Crystal	Space group	Method	Remark	Calculated min. direct gap [eV]
NdVSbO	No. 129	HSE06 hybrid DFT	4f levels left out	0.18